We ran HSE06-D3(BJ)//r2SCAN+rVV10 on the reaction Zr* + 4 F* + Hacnac(g) → ZrF3(acnac)(g) + HF(g) (acnac = 4-iminopent-2-en-2-olate) at the added Zr atom (originally bonded to 6 F) on β-ZrF₄(100) with one added ZrF₄ unit (1.54 nm² cell) (remark: r2SCAN+rVV10 missed its lab check on which materials etch) and found that its net reaction energy per atom removed is 1.46 eV.
When the aqueous cleavage of the Si-N bond of SiF3-NHSiH3 (a cluster model of silicon nitride) by H3PO4 (6 further explicit waters, etchant at 1 mol/L, an alternative to the lowest path found, associative path) is calculated with ωB97M-V/SMD//B3LYP-D4 (remark: this method missed its lab check; rough, as a constrained structure stands in for a saddle; ωB97M-V's Si-N barriers are far below those from measured etch rates), the overall free-energy barrier ΔG‡ (25 °C, largest climb from the reactants or any earlier minimum) is 45.7 kJ mol⁻¹.
When the F_O defect in a-In-Ga-O (In/Ga = 1/2) (mean over sites) is calculated with r2SCAN (remark: a learned potential made the glass; not checked against measurements), the Fermi level, counted upwards from the conduction band minimum, at which the ion takes two electrons and parts into a neutral O vacancy and a distant ion (charge +1) is 0.62 eV.
We ran r2SCAN with HSE06 band edges on the Nb_C defect in 4H-CSi (P6₃mc) (on the 2a site with 4 Si neighbours at a mean 1.89 Å, in the growth that favours it most, with chemical potentials relative to the elements of -1.08 eV for Nb and -0.33 eV for C) (remark: not converged with the cell's size; the defect may not keep this charge in a larger cell; an unsure finite-size correction; not checked against measurements) and found that its formation energy E_f of the defect with charge +5 for a Fermi level at the top of the valence band is 6.48 eV and its formation energy E_f of the defect with charge +4 for a Fermi level at the top of the valence band is 5.71 eV.
We ran PBEsol on rescaled r2SCAN geometries on P trapped at a vacancy of Si in CoSi₂ (Fm3̄m) (P next to 4 Co and 6 Si, including the vacancy's formation, P taken from P2 gas, removed Si referred to the pure element) (remark: not checked against measurements) and found that its heat of solution without zero-point correction is -1.11 eV and its solution energy including r2SCAN zero-point energy is -1.07 eV.
When a Hf atom (in Cl3Hf; bonded to 3 Cl, and to 2 O and W of the surface) of the adsorbed product of the step HfCl4 → HfCl3* + Cl* on W(110), with half a layer of O in threefold hollows (2×1) (coverage 0.88 per nm²) is calculated with r2SCAN ΔSCF on r2SCAN+rVV10 geometries (remark: its lab check passed, but had no case like this; its calibration, in a metal, may not carry over; the product may have lower forms; less sure for a transition metal in a compound), the Hf 4f7/2 BE (vs. E_F, one-point calibration to experiment) is 16.39 eV.
We ran DD-RSH-CAM on the Cr_Si defect in zircon (O₄SiZr) and found that its d_NN(Cr–O) at q = +2 is 1.60 Å, its displacement of Cr from the lattice site in charge state +2 is 0.00 Å, its d_NN(Cr–O) at q = +1 is 1.66 Å, its displacement of Cr from the lattice site in charge state +1 is 0.00 Å, its d_NN(Cr–O) at q = 0 is 1.72 Å and its displacement of Cr from the lattice site in charge state 0 is 0.00 Å.
We ran RPBE on rescaled rev-vdW-DF2 geometries on diffusion of subsurface O toward the stepped Ir(211) surface (the most weakly bound atom of an adsorbed layer of 5.5 O atoms/nm² (4 per cell), with the others left on the surface, from its most stable site up to 2.15 Å deep to that on the surface) (remark: not checked against measurements; the highest saddle may be that of a move along the surface; the saddle leads to a state with a displaced host atom) and found that its zero-point-exclusive overall barrier height is 0.00 eV.
We ran r2SCAN+rVV10 on the reaction O-TiCl3* + H2O → O-TiCl2(OH)* + HCl (co-reactant's ligand exchange; following O-H* + TiCl4 → O-TiCl3* + HCl; the grafted Ti is bonded to one O and one OH of the surface) on amorphous HfO₂ with a surface OH density of 6.7 nm⁻² (1.19 nm² cell) (remark: not checked against measurements; one patch of a glass that a learned potential made) and found that its adsorption energy E_ads of the reactant (negative = exothermic) is -0.69 eV, its ΔE_rxn (separated reactants → separated products) is -0.04 eV, its energy of reaction with all products still adsorbed, relative to the isolated reactants is -0.58 eV and its E_des of the gas-phase product is 0.54 eV.
We ran optB86b-vdW on r2SCAN geometries on vacancy-assisted diffusion of substitutional cadmium on nitrogen sites in AlN₂Ti (I4₁/amd) (an ordered alloy) (remark: the same calculation in r2SCAN missed its lab check; diffusion in real samples may be far faster) and found that its activation energy of diffusion with equilibrium vacancies, referenced to N₂ is 6.23 eV.
We ran G0W0@ωB97X-D3(BJ)//ωB97X-D3(BJ) on gaseous Nb(NtBu)Br3 (name: tribromo(tert-butylimido)niobium) (remark: not checked against measurements) and found that its electron binding energy of occupied level 13, numbered downward from the highest with degenerate levels taken together is 16.0 eV, its electron binding energy of occupied level 14, numbered downward from the highest with degenerate levels taken together is 18.2 eV, its electron binding energy of occupied level 15, numbered downward from the highest with degenerate levels taken together is 22.8 eV, its electron binding energy of occupied level 16, numbered downward from the highest with degenerate levels taken together is 23.3 eV, its electron binding energy of occupied level 17, numbered downward from the highest with degenerate levels taken together is 23.7 eV and its electron binding energy of occupied level 18, numbered downward from the highest with degenerate levels taken together is 27.2 eV.
We ran optB86b-vdW on r2SCAN geometries on nickel diffusing by the vacancy mechanism in RhSi (Pnma) (on Si's site, paired with a vacancy of Si, axes b < a < c, rich limits set by the pure elements or spontaneous vacancies, ignoring other compounds) (remark: the same calculation in r2SCAN missed its lab check; diffusion in real samples may be far faster) and found that its activation energy of diffusion with equilibrium vacancies, Rh-rich is 1.72 eV and its activation energy of diffusion with equilibrium vacancies, Si-rich is 3.29 eV.
When the C_O-Hf_Zr complex in baddeleyite (O₂Zr) (charge +1, spin 1/2, on the O site with 3 Zr at a mean 2.09 Å, about C1 symmetry, nucleus: C with 1 O at 1.44 Å, 1 Zr at 2.15 Å and 1 Hf at 2.22 Å, part of the defect and with the most spin) is calculated with HSE06, the smallest-magnitude principal value of the ¹³C hyperfine tensor is 16.8 MHz, the A(¹³C) principal value (second largest in magnitude) is 24.3 MHz, the principal ¹³C hyperfine coupling constant of largest magnitude is 208 MHz and the core-polarization correction to the ¹³C Fermi-contact hyperfine coupling is -71.4 MHz.
We ran r2SCAN on antimony in place of an zirconium atom in amorphous Zr₄₁Si₁₁N₄₈ (mean over sites) (remark: not checked against measurements; a learned potential made the glass; some hops differ from the host atom's; only 2 sites gave a value; sites were chosen for an easy hop of the host's atom) and found that its solute–vacancy binding energy for an adjacent Zr vacancy (positive = attraction) is -0.63 eV and its activation energy of the vacancy hop relative to that of Zr itself (difference in barriers minus vacancy binding) is -1.23 eV.
When an In atom (bonded to 5 O; 3.54 Å from the defect) at an O vacancy with one H 3.0 Å away (charge -1; as H on metal; the missing O was bonded to 1 In and 3 Zn; the metals nearest to the vacant site are Zn at 1.4 Å, Zn at 1.5 Å, In at 2.1 Å, Zn at 2.5 Å and Zn at 3.2 Å) in In-Zn-O in the amorphous phase (In:Zn at. ratio 1:3) is calculated with LAK on r2SCAN geometries (remark: such values missed their lab check, which had only other elements; a learned potential made the glass; it may ionize in a larger cell; metals trap two of the electrons, and in HSE06 such forms are almost never as stable as charge +1), the ¹¹⁵In NMR quadrupolar coupling parameter C_Q is -172 MHz.
We ran r2SCAN on Ga₂O₃ (C2/m) (β-gallia-type structure, axes b < c < a, β = 104°, in uniaxial strain normal to (010), lateral lattice held) (remark: past the first instability in r2SCAN) and found that its length of the most stretched Ga–O bond at 9% tensile strain is 2.238 Å, its length of the most stretched Ga–O bond at 12% tensile strain is 2.304 Å, its length of the most stretched Ga–O bond at 15% tensile strain is 2.383 Å, its length of the most stretched Ga–O bond at 18% tensile strain is 2.476 Å, its length of the most stretched Ga–O bond at 21% tensile strain is 2.593 Å and its length of the most stretched Ga–O bond at 24% tensile strain is 2.718 Å.